We ran HSE06 on Sc on Li's site in ferroelectric LiNbO3 (R3c) and found that its distance from the Sc atom to its nearest neighbour, O (charge +2) is 2.06 Å, its displacement of the Sc atom from the lattice site (charge +2) is 0.01 Å, its distance from the Sc atom to its nearest neighbour, O (charge +1) is 2.05 Å and its displacement of the Sc atom from the lattice site (charge +1) is 0.03 Å.
When the Pd_Ti defect in rutile TiO2 (net spin 1 μB at charge -1 and 2 μB at charge -2) is calculated with HSE06 (remark: a lower electronic state was found; depends on the cell's size; such energies were too low in their lab check), the vertical emission energy if radiative (electron capture at charge -1) is 0.17 eV and the vertical photoionization energy (electron release from charge -2) is 2.50 eV.
We ran rev-vdW-DF2 on the Langmuir–Hinshelwood step Mo(CH2CHCHCH2)3* + O* → Mo(CH2CHCHCH2)2* + CH2CHCH(CH2)O* on the (110) surface of Mo precovered with 9.1 O per nm² (1.75 nm² cell) (remark: this method missed its lab check on clean surfaces' barriers; the barrier may be too high, as the path starts above the reactants' lowest state; the layer rearranges into a higher form than its reference, and a lower one may exist; only an estimate, as no saddle converged) and found that its activation barrier from the separately adsorbed reactants is 3.60 eV.
When one impact of a neutral 25 eV Ar atom on bare amorphous Al2O3 (incident along the normal, on a line that passes 0.79 Å from O 0.6 Å below the top and 0.88 Å from Al 1.2 Å below the top, slab at 0 K, depths below the host's highest atom, negative above it) is calculated with r2SCAN molecular dynamics (remark: one trajectory, not a mean; a learned potential made the glass), the depth of the projectile (at 56.5 fs) is -0.09 Å, the depth of the projectile (at 78 fs) is -0.39 Å, the depth of the projectile (at 99.2 fs) is -0.74 Å, the depth of the projectile (at 122.4 fs) is -1.14 Å, the depth of the projectile (at 143.9 fs) is -1.52 Å and the depth of the projectile (at 167 fs) is -1.93 Å.
We ran rev-vdW-DF2 on the band of the O-H stretch of hydrogen-bonded OH bonded to Si (one mode per cell) at the reacting site before the step O-MoOCl3* + H → O-MoOCl2* + HCl (earlier: MoOCl4 binds at O-H and loses Cl as HCl) on hydroxylated (101) face of α-cristobalite SiO2 with 4.9 OH nm⁻² present as single silanols (1.6 nm² cell) (remark: not checked against measurements) and found that its infrared intensity (per cell, field normal to the surface) is 140 km/mol.
When a Si atom (in Cl3Si; bonded to 3 Cl, and to 2 Rh of the surface) of the adsorbed product of the step SiCl4 → SiCl3* + Cl* on uncovered (111) face of rhodium (coverage 1.01 per nm²) is calculated with r2SCAN ΔSCF on r2SCAN+rVV10 geometries (remark: not checked against measurements; the product may have lower forms), the core-level Si 2p3/2 binding-energy shift (relative to Si bonded to 4 Cl in gaseous SiCl4, after adding the adsorbate-free surface's work function) is -3.61 eV, the initial-state part of the Si 2p3/2 shift (relative to Si bonded to 4 Cl in gaseous SiCl4, after adding the adsorbate-free surface's work function) is -0.80 eV and the final-state (screening) part of the Si 2p3/2 shift (relative to Si bonded to 4 Cl in gaseous SiCl4, after adding the adsorbate-free surface's work function) is -2.81 eV.
When the Fe_B defect in c-BN (charge -1, spin 2, about D2d symmetry, nucleus: B with 4 N at 1.51 to 1.59 Å, 2.59 Å from the atom with the most spin, mean of 4 alike) is calculated with HSE06 (remark: in a test radical the isotropic part was over 25% off the all-electron value), the principal ¹¹B hyperfine value (smallest in size) is 1.18 MHz, the principal ¹¹B hyperfine value (middle in size) is 1.58 MHz, the principal ¹¹B hyperfine value (largest in size) is 5.23 MHz and the core-polarization part of the isotropic ¹¹B hyperfine coupling is -0.03 MHz.
We ran rev-vdW-DF2 on an ordered monolayer of the carboxylic acid C8H8O2 (R-COOH → RCOO* + H*, R = benzyl, H* on a surface anion) on bare m-WO3(001) surface (3.69 molecules per nm², 2 per cell) (remark: not checked against measurements; protons moved, so the layer isn't quite the equation's product) and found that its reaction energy per molecule (from the uncoated surface and the gas, negative if favourable) is -1.63 eV and its reaction energy per area (from the uncoated surface and the gas, negative if favourable) is -6.0 eV/nm².
We ran RPBE on the Al_Ge–Bi_Ge pair in α-Ge (at the measured lattice, charge 0, C3v symmetry, local vibrational mode: the 2nd highest of 2, mainly a stretch of Bi-Al) and found that its harmonic wavenumber (64-site cell, one k-point) is 298 cm-1.
When the Rh_Zr defect in ordered Hf0.5Zr0.5O2 (Cmmm) is calculated with HSE06 (remark: less sure for a partly filled d or f shell; the host's gap may be too narrow), the transition level above valence band (+1/0) is 0.96 eV, the transition level below conduction band (+1/0) is 4.40 eV, the transition level above valence band (0/-1) is 1.72 eV, the transition level below conduction band (0/-1) is 3.64 eV, the transition level above valence band (-1/-2) is 3.96 eV and the transition level below conduction band (-1/-2) is 1.39 eV.
We ran ωB97M-V/C-PCM//B3LYP-D4 with no outer waters on the aqueous half-reaction [SnCl2(OH)2(H2O)2] + 2 H⁺ + 2 e⁻ ⇌ [SnCl2(H2O)] + 3 H2O (remark: the same calculation in ωB97M-V/SMD missed its lab check) and found that its standard reduction potential vs SHE is 0.42 V.
When a perovskite cell of 8 SrTiO3 units with 4 of its strontium atoms replaced by barium (one quasi-random cell, (111) film at 0% biaxial strain, space group Cc, pseudocubic axes a ≤ b ≤ c, single domain at 0 K and fixed strain) is calculated with PBEsol (remark: the same calculation in r2SCAN+rVV10 missed its lab check; for one orientation of the dopants; the cell is polar, so this may be a frozen ferroelectric's response; omits the quantum motion that keeps real SrTiO3 non-polar), the lowest principal static permittivity is 63.3, the middle principal static permittivity is 129 and the highest principal static permittivity is 149.
We ran r2SCAN on C on La's site in hexagonal La2O3 (P-3m1) (net spin 1 μB at charge -2 and 2 μB at charge -3, in a metastable form at charge -3) (remark: it has rearranged away from the named sites; one charge is never the lowest (negative U); the same atoms are lower as another defect) and found that its mass-weighted displacement ΔQ between the charge states (-2/-3) is 3.01 amu^½ Å and its largest displacement of an atom between the charge states (-2/-3) is 0.26 Å.
When an O atom (neighbours Ga at 1.84 Å (which has 4 O), Zn at 1.87 Å (3 O), Zn at 1.91 Å (4 O); 3.33 Å from the defect) at an O vacancy (charge 0; the missing O was bonded to 2 In and 1 Zn; nearest metals In at 1.9 Å, Zn at 2.3 Å, Zn at 2.6 Å, In at 2.7 Å and Zn at 3.2 Å) in amorphous mixed oxide of indium, gallium and zinc in the atomic proportions 2:1:2 is calculated with HSE06 ΔSCF on r2SCAN geometries (remark: not checked against measurements; a learned potential made the glass; it may ionize in a larger cell), the core-level O 1s binding-energy shift (relative to its element's mean in the defect-free film) is -0.34 eV.
When the reaction HF(g) → HF(surface, split or whole) on diamond(100)-(2×1), with one H on each dimer atom, after adsorbing 1.0 HF per nm² (1.01 nm² cell) is calculated with rev-vdW-DF2//r2SCAN+rVV10 (remark: r2SCAN+rVV10 missed its lab check on metals; a rebuilt layer, which a real surface needn't reach), the mean reaction energy (from zero up to this coverage) is 1.13 eV.
We ran PBEsol on r2SCAN geometries on vacancy-assisted Na migration in cubic NbC (niobium carbide) (Fm-3m) (on Nb's site, paired with a vacancy of Nb) (remark: not checked against measurements; the ideal crystal is unstable in this method) and found that its solute-vacancy binding energy (positive if they attract) is -0.13 eV.